First-principles data

[r²SCAN] NbPdAu (Pnma): EFG tensor eigenvalue Vzz for Nb = 1.03 ×10²¹ V/m²
[r2SCAN with HSE06 band edges] Mg2NbN3 (C2/c), sulfur on the nitrogen site (S_N), 4e Wyckoff site, (x, y, z) = (0, 0.1, 0.25) (remark: further charges may be stable): E_CBM - E(+1/0) = 0.08 eV
[r2SCAN with HSE06 band edges] Ba2ZnN2 (I4/mmm), La on Ba's site, in the growth that favours it most (remark: further charges may be stable): formation energy in the +1 charge state with the Fermi level at the valence band maximum = -0.84 eV, formation energy in the 0 charge state with the Fermi level at the valence band maximum = 0.42 eV
[r2SCAN+rVV10] AgAuCl6 (C2/m), 197Au Mössbauer spectroscopy: nuclear quadrupole splitting of Au = 0.25 mm/s, EFG tensor eigenvalue Vzz for Au = 2.23 ×10²¹ V/m², Au-site field-gradient asymmetry parameter = 0.55
[r2SCAN+rVV10] GeTe2 (I-42d): band gap pressure coefficient = -433 meV/GPa
[r2SCAN+rVV10] Tl2HgReCl8 (P-1): Re-site field-gradient asymmetry parameter = 0.95
[r²SCAN] Zr2RuAu (P4/mmm), 197Au Mössbauer spectroscopy: nuclear quadrupole splitting of Au = -0.22 mm/s, EFG tensor eigenvalue Vzz for Au = -2.05 ×10²¹ V/m², Au-site field-gradient asymmetry parameter = 0.00
[r2SCAN+rVV10 and r2SCAN] alpha-Cs3Sb2Cl9 (P-3m1): polaronic hole mass = 3.5 m0